First-principles data

The recoil ejection of SiF from the surface of H-terminated Si(100)-(2×1) (initially one H per dimer atom) with 0.8 H atoms per nm² replaced by F (outward momentum normal to the surface imparted to the entire SiF moiety, attached via 3 Si–Si bonds with its Si lying 1.51 Å beneath the topmost atom, 1.18 nm² simulation cell, 0 K) was studied in PBEsol on r²SCAN geometries (remark: the same calculation in r2SCAN missed its lab check on differences between elements' cohesive energies), where its energy to remove a neutral SiF fragment to infinity without any relaxation equals 6.41 eV.